Simulation summary

PbSrTi2O6 (space group P4/mmm)
functional: CHGNet 0.3.0 (machine-learned potential)
V/N: 12.4 Å^3/atom

NbTiBa₂O₆ (space group P4/mmm)
functional: SevenNet-l3i5 (machine-learned potential)
frequency of the lowest Γ-point optical mode (negative values denote imaginary frequencies): -85.53 cm-1